{"compound": "monoclinic hafnium tin oxide (HfSn3O8)", "space_group": "C2/m, #12", "system": "under biaxial strain of +1.6% in the (001) plane", "method": "PBE", "CBM effective mass [mₑ]": 0.26}